r2SCAN+rVV10 run on C13H14MnNO3 (C2) finished: N 2p electron count per atom (filled states) = 3.1, nitrogen 2p band centre (filled states only, valence band top at zero) = -4.78 eV, H 1s electron count per atom (filled states) = 0.6, hydrogen 1s band centre (filled states only, valence band top at zero) = -5.81 eV, Mn 3d electron count per atom (filled states) = 5.8, manganese 3d band centre (filled states only, valence band top at zero) = -1.19 eV
r2SCAN shifted to the HSE06 gap run on Ca1 La1 O6 Sb1 Sr1 (P-1, No. 2) finished: lowest photon energy with direct absorption coefficient α_dir ≥ 1 μm⁻¹ = 5.95 eV, calculated absorption threshold measured from the band-gap energy = 0.59 eV, lowest photon energy with direct absorption coefficient α_dir ≥ 10 μm⁻¹ = 6.37 eV, α_dir(589 nm) = 0.00 per μm, ideal solar cell efficiency for a 0.5 μm thick absorber with direct absorption only = 0.0 %